First-principles data

Within rev-vdW-DF2//r2SCAN+rVV10, the reaction P(SiH3)3(g) + Cl* → P(SiH3)2* + SiH3Cl(g) (exchange with a surface group; the two bonds swap partners) at a surface Si atom on chlorine-terminated Si(111) surface (periodic cell with a 1.15 nm² cross section) (remark: not checked against measurements) is found to have an intrinsic activation energy (adsorbed state to transition state) of 2.78 eV, an energy of the activated complex with the isolated reactants taken as zero of 2.41 eV, a reverse activation energy relative to the adsorbed products of 2.18 eV and a largest energy rise from any state to any later state along the reaction coordinate, including product desorption of 2.78 eV.